Rh2Si (Pnma), Rh-Si divacancy by RPBE (remark: not checked against measurements) → association energy (Si vacancy and Rh vacancy, energy cost of separating the pair) 0.15 eV
monoclinic Mo<sub>3</sub>Al<sub>8</sub> (No. 12), substitutional Al on the Mo sublattice paired with a single Mo vacancy, unit cell angle β = 101° by DFT (r2SCAN) (remark: not checked against measurements; uses lower magnetic states in which it wasn't relaxed) → association energy (Mo vacancy and Al on Mo's site, energy cost of separating the pair) 0.31 eV
IrAl (Pm-3m), Ir on Al's site paired with one Al vacancy by DFT (r2SCAN) (remark: not checked against measurements; pairs of vacancies form at almost no cost in this crystal) → association energy (Al vacancy and Ir on Al's site, energy cost of separating the pair) -0.15 eV
free-standing monolayer 2H-MoS<sub>2</sub> with Cl replacing S next to a vacancy of S in the opposite S plane by rev-vdW-DF2 (remark: not checked against measurements) → association energy (neutral defects, energy cost of separating the pair) 0.56 eV
cubic AlZr<sub>3</sub> (No. 221), V_Zr-V_Al divacancy by RPBE (remark: not checked against measurements) → association energy (Al vacancy and Zr vacancy, energy cost of separating the pair) 0.17 eV
OsAl (Pm-3m), Os on Al's site paired with one Al vacancy by RPBE (remark: not checked against measurements; its lowest form is Os vacancy plus 2 × Os on Al's site; uses lower magnetic states in which it wasn't relaxed) → association energy (Os vacancy and 2 × Os on Al's site, energy cost of separating the pair) 1.35 eV
cubic LuAl<sub>3</sub> (No. 221), substitutional Al on the Lu sublattice paired with a single Lu vacancy by RPBE (remark: not checked against measurements) → association energy (Lu vacancy and Al on Lu's site, energy cost of separating the pair) 0.02 eV
a vacancy of S beside a vacancy of S across the layer in free-standing monolayer 1T-SnS2 by rev-vdW-DF2 (remark: depends on the cell's size; not checked against measurements) → association energy (neutral defects, energy cost of separating the pair) 1.17 eV
substitutional Mo at one Se site next to a vacant Se site in the same Se plane of freestanding single-layer 2H-MoSe<sub>2</sub> by hybrid DFT (HSE06) (remark: not checked against measurements) → association energy (neutral defects, energy cost of separating the pair) 0.48 eV
trigonal Al<sub>3</sub>Pd<sub>2</sub> (No. 164), substitutional Pd on the Al sublattice paired with a single Al vacancy by DFT (r2SCAN) (remark: not checked against measurements; its lowest form is 2 × Al vacancy plus Pd interstitial) → association energy (2 × Al vacancy and Pd interstitial, energy cost of separating the pair) 0.47 eV
substitutional C at one Se site next to a vacant Se site in the same Se plane of freestanding single-layer 2H-WSe<sub>2</sub> by r2SCAN+rVV10 (remark: not checked against measurements) → association energy (neutral defects, energy cost of separating the pair) -0.03 eV
Al3Hf (I4/mmm), Al-Hf divacancy, D022 structure by DFT (PBEsol) (remark: not checked against measurements) → association energy (Al vacancy and Hf vacancy, energy cost of separating the pair) 0.35 eV